KPdH (Cmcm); r2SCAN+SOC (remark: doubtful: it includes the strain energy of another functional's geometry); formation energy from the elements: -0.26 eV per atom
Y5Sc4Rh4 (I4/m), (101) surface, 11.8 Å film; r2SCAN meta-GGA; average nearest-neighbor distance: 2.701 angstrom; slab thickness d between the centres of the outermost atoms: 11.11 angstrom; minimum nearest-neighbour distance: 2.485 angstrom